(100) Ru$_3$Co$_4$ surface in C2/m, thickness t = 8.2 Å
functional: DFT-LDA
nearest-neighbor distance averaged over all atoms: 2.399 angstrom
film thickness measured between the outermost atomic centers: 7.372 angstrom
shortest nearest-neighbor distance: 2.357 angstrom

(0001) Pd$_2$In$_3$ surface in P$\bar{3}$m1, thickness t = 16.9 Å
functional: GGA-PBE
nearest-neighbor distance averaged over all atoms: 2.786 angstrom
film thickness measured between the outermost atomic centers: 15.17 angstrom
shortest nearest-neighbor distance: 2.734 angstrom

(100) ordered In$_{0.4}$Ga$_{0.6}$As surface in C2, thickness t = 4.6 Å
functional: GGA-PBEsol
work function: 4.89 eV

TiNbRu$_4$Al$_2$ in R$\bar{3}$m
functional: r²SCAN
N(E) within ~0.2 eV of E$_F$: 0.525 states/eV per atom

W$_3$NbSe$_2$Te$_6$ in Pm, ultrathin sheet, N = 2 layers
functional: r²SCAN+rVV10
N(E) within ~0.2 eV of E$_F$: 0.240 states/eV per atom

K$_4$SnI$_6$ in Pbam
functional: GGA-PBE
average volume per atom: 43.6 A^3/atom

hexagonal VB$_2$
functional: r²SCAN
remark: doubtful: it includes the strain energy of another functional's geometry
formation energy: -0.76 eV per atom
expt.: formation enthalpy -48.7 kcal/mol (298 K)

YAlO3 in R32, Mg substituting for Al, 1 in 8
functional: GGA-PBEsol
total magnetization of the cell: 0.999 μ_B
maximum local spin moment: 0.085 μ_B